Crystal; Functional; Remark; Result
Fm-3m Cu(110) on Fm-3m ZrO2(110), fit 4; r2SCAN+rVV10; -; "shortest film–substrate distance 2.01 angstrom; interface dipole potential 1.38 eV"
cubic TiN(100) grown on cubic OsSi(100); r2SCAN+rVV10; -; "shortest film–substrate distance 2.04 angstrom; interface dipole potential -2.07 eV"
cubic PbS(100) grown on tetragonal CdSnP2(100); r2SCAN+rVV10; -; "work of separation W_sep 0.324 J m-2; shortest film–substrate distance 2.93 angstrom; interface dipole potential 0.130 eV"
F-43m CdSe(110) on Pn-3m Cu2O(110); r2SCAN+rVV10; -; shortest film–substrate distance 2.27 angstrom
cubic HoHg(110) grown on orthorhombic TiSi(110); r2SCAN+rVV10; -; "work of separation W_sep 2.40 J m-2; shortest film–substrate distance 2.60 angstrom; ΔΦ (HoHg relative to TiSi) -0.412 eV"
Pnma Ca2Ge(011) on Pnma Ca2Si(011), fit 3; r2SCAN+rVV10 with HSE06 band edges; -; "valence band discontinuity ΔE_v (positive if higher in Ca2Ge) 0.0586 eV; conduction band discontinuity ΔE_c (positive if higher in Ca2Ge) 0.0768 eV"
trigonal PtSe2(0001) grown on trigonal La2O2Se(01-11); r2SCAN+rVV10; this method failed a lab check: work of separation; work of separation W_sep 0.387 J m-2
bilayer with SnO on top of SnSe2; r2SCAN+rVV10 with HSE06 band edges; -; conduction band discontinuity ΔE_c (positive if higher in SnO) 2.81 eV